First-principles data

| compound | space group | case | method | remark | result |
|---|---|---|---|---|---|
| NP-LaPdSn | - | (0 0 1) surface plane, 4.0 Å film | DFT-PBEsol | - | density of states within about 0.2 eV of the Fermi level 0.871 states/eV per atom |
| Zr4NbC5 | I4/mmm | - | SG4 | - | density of states within about 0.4 eV of the Fermi level 0.225 states/eV per atom |
| Ca3Ga5 | P21/m | H_{i}^{0}, 32-atom cell, Ga-rich | r²SCAN-L | doubtful: it includes the strain energy of another functional's geometry | defect formation energy -0.21 eV |
| breyite (calcium metasilicate) | - | Sc_{Ca} (site 1 of 3), 1 in 6 | DFT-PBEsol | doubtful: the moment doesn't fit the electron count, so bands are partly filled on this k-mesh | net spin moment of the cell 0.611 μB; largest spin moment on one atom 0.382 μB |
| ZrTiNi4Si12 | C2/m | - | hybrid DFT (HSE06) | - | density of states within about 0.4 eV of the Fermi level 0.300 states/eV per atom |
| Ti2RuNiSb2 | I-42d | (1 1 0) surface plane, 10.6 Å film | HISS | - | ionization energy 4.62 eV |
| Mo2VSe6 | Cm | Va_{Mo}^{0} (site 2 of 2), 27-atom cell, from the pure elements | rVV10 | - | defect formation energy 3.85 eV |
| Zr2N2O | I4/mmm | - | DFT (LDA) | doubtful: it includes the strain energy of another functional's geometry | energy of formation -2.47 eV/atom |